MoN (Pnma), C migration by the interstitial mechanism, at rest C takes a site of N and pushes that atom out, in the slowest direction, along [100] by PBEsol + harmonic transition-state theory on rescaled r2SCAN geometries and vibrations (remark: not checked against measurements; a lower path may have been missed; most of the impurity would be trapped at vacancies, so a measured diffusivity would be lower; reaching this path from the most stable site may cost more) -> log10 of the diffusivity in m²/s (100 °C) -60.2, log10 of the diffusivity in m²/s (400 °C) -36.1, log10 of the diffusivity in m²/s (800 °C) -25.0, activation energy of diffusion (Arrhenius slope at 400 °C) 4.00 eV, log10 of the diffusion prefactor D0 in m²/s (400 °C) -6.2
RhAl (rhodium aluminide) (Pm-3m, cubic), He_i migration by RPBE + harmonic transition-state theory on rescaled r2SCAN geometries and vibrations (remark: not checked against measurements; most of the impurity would be trapped at vacancies, so a measured diffusivity would be lower) -> log10 of the diffusivity in m²/s (100 °C) -11.4, log10 of the diffusivity in m²/s (400 °C) -9.0, log10 of the diffusivity in m²/s (800 °C) -8.0, activation energy of diffusion (Arrhenius slope at 400 °C) 0.39 eV, log10 of the diffusion prefactor D0 in m²/s (400 °C) -6.1
CoAl (cobalt monoaluminide) (Pm-3m, cubic), Ar_i migration by r2SCAN+rVV10 + harmonic transition-state theory on rescaled r2SCAN geometries and vibrations (remark: not checked against measurements; run without spin, though r2SCAN would give the crystal moments; the small cell strains the interstitial, raising its energy; the small cell strains the saddle, raising its energy; most of the impurity would be trapped at vacancies, so a measured diffusivity would be lower) -> log10 of the diffusivity in m²/s (100 °C) -10.5, log10 of the diffusivity in m²/s (400 °C) -9.0, log10 of the diffusivity in m²/s (800 °C) -8.3, activation energy of diffusion (Arrhenius slope at 400 °C) 0.25 eV, log10 of the diffusion prefactor D0 in m²/s (400 °C) -7.1
RuO2 (ruthenia) (P4_2/mnm, tetragonal), N_i migration, in its equilibrium configuration N kicks out a host O atom and occupies its site by r2SCAN+rVV10 + harmonic transition-state theory on rescaled r2SCAN geometries and vibrations (remark: not checked against measurements; run without spin, though r2SCAN would give the crystal moments; most of the impurity would be trapped at vacancies, so a measured diffusivity would be lower) -> log10 of the diffusivity in m²/s (100 °C) -24.8, log10 of the diffusivity in m²/s (400 °C) -16.6, log10 of the diffusivity in m²/s (800 °C) -12.8, activation energy of diffusion (Arrhenius slope at 400 °C) 1.36 eV, log10 of the diffusion prefactor D0 in m²/s (400 °C) -6.5